Calculated properties

## Ga₃Al₃N₅P (Cm), Va_{N}⁰ center (site 4 of 5), 36 atoms per supercell, pure elements as reference
r2SCAN+SOC results
formation energy E_f: 4.91 eV

## La₂MnIr₃P₄ (P4̄m2), Mo_{Mn} center, 1 of 4 replaced
DFT-r2SCAN results
remark: doubtful: the result may have an error that comes from the set-up or the analysis
average distance from the impurity site to the 4 nearest atoms: 2.432 Å

## (110) Zn₂OS surface (I4̄2d), 8.7 Å thin film
DFT-PBEsol results
surface energy σ: 0.67 J m-2

## Sc₄AsSeS₂ (Cmmm)
DFT (LDA) results
calculated bandgap energy: 0.00 eV

## RhPt₄Pd₇ (P3̄m1), Au_{Pt} center (site 2 of 2), x_Au = 25%
DFT (LDA) results
average DOS within approximately ±0.4 eV of the Fermi level: 1.578 states/eV per atom

## Mn2CoGe (F-43m), Al substituting for Ge, 1 in 8
DFT-PBEsol results
remark: doubtful
average DOS within approximately ±0.4 eV of the Fermi level: 0.782 states/eV per atom
spin polarisation near the Fermi level: 60.58 %

## (010) KAuSe surface (Cmcm), 8.1 Å thin film
DFT-HSE06 results
surface energy σ: 0.15 J m-2

## (101̄0) Mn₆Ge₂P surface (P6̄2m), 21.9 Å thin film
DFT-r2SCAN results
average DOS within approximately ±0.2 eV of the Fermi level: 0.312 states/eV per atom
spin polarisation near the Fermi level: -23.28 %
largest on-site spin moment: 3.747 Bohr magnetons

## (100) Nb₄Mo surface (I4/m), 10.9 Å thin film
optB88-vdW results
average DOS within approximately ±0.2 eV of the Fermi level: 1.076 states/eV per atom

## Bi5SbTe4S5 (Cm)
rev-vdW-DF2 results
formation energy per atom: -0.32 eV atom⁻¹

## BaInTaO₅ (C2/c), In_{Ta}⁰ center, 32 atoms per supercell
DD-RSH-CAM results
remark: doubtful
calculated max. energy gap near EF: 3.813 eV

## (001) LiCaAs surface (Pnma), 7.8 Å thin film
DFT-HSE06 results
electron affinity (EA): 1.71 eV

## LuYO₄, (010) film, ~7 Å thick, indexed on the ordered crystal's axes, outermost Lu replaced by Sc
HSE12 results
electron affinity (EA): 1.15 eV

## V2IrC (R3m)
DFT-PBEsol results
average volume per atom: 11.2 Å³ per atom

## (010) MgCdS₂ surface (Pmc2₁), 21.1 Å thin film
BEEF-vdW results
ionization potential: 6.62 eV

## KFeAs (P4/nmm)
DFT-PBEsol results
calculated bandgap energy: 0.00 eV

## CaSn2S5 (P-1)
DFT-PBEsol results
formation energy per atom: -0.80 eV atom⁻¹

## NbCo₃Ni₃Al (Amm2)
DFT-PBEsol results
lattice parameter a: 4.095 Å
unit-cell edge length b: 5.040 Å
c: 8.813 Å

## zircon-type scandium vanadate (I4₁/amd), Ta_{Sc} center, 1 of 6 replaced
DFT-PBEsol results
remark: doubtful
substitutional energy: 3.19 eV

## BaAgBi (P4/nmm), (100) surface, 7.5 Å film
DFT-HSE06 results
electron affinity (EA): 3.02 eV

## MgCN2 (P63/mmc), Sb substituting for Mg, 1 in 18
DFT-r2SCAN results
calculated max. energy gap near EF: 2.247 eV
calculated electronic gap between occupied and empty levels: 0.933 eV

## AgInSeTe (R3m)
MACE-MPA-0 (machine-learned potential) results
average volume per atom: 32.2 Å³ per atom

## MgZn₇S₇Te (P1), Bi_{Zn} center (site 3 of 7), 1 of 14 replaced
DFT-r2SCAN results
substitutional energy: 3.34 eV

## calcium selenite (P2₁/c), H_{O} center (site 2 of 3), 1 of 24 replaced
vdW-DF-C09 results
cell spin magnetic moment: 1 Bohr magnetons
largest on-site spin moment: 0.401 Bohr magnetons

## (112̄0) Ti₄GaAlN₂ surface (P6̄m2), 7.4 Å thin film
DFT-r2SCAN results
E_vac − EF: 3.27 eV

## Ag₃Cd₂BiO₆ (C2/m)
DFT-r2SCAN results
calculated bandgap energy: 0.00 eV

## Ru3IrS8 (R-3)
MACE-MPA-0 (machine-learned potential) results
average volume per atom: 15.3 Å³ per atom

## AsNO (Cc)
DD-RSH-CAM results
calculated bandgap energy: 5.42 eV

## manganese (Fm3̄m), Zn_{Mn} center, 1 of 27 replaced
DFT-PBEsol results
substitutional energy: 0.37 eV

## (101̄0) Pd₆SnSb₂ surface (P6̄2m), 6.4 Å thin film
MS-PBEl results
remark: doubtful: it includes the strain energy of another functional's geometry
surface energy σ: 1.08 J m-2

## TlIn4I5 (Immm), (100) surface, 9.6 Å film
DFT-r2SCAN results
surface energy σ: 0.11 J m-2

## GeSSe (P21/c)
HSE06+D3 results
average volume per atom: 27.8 Å³ per atom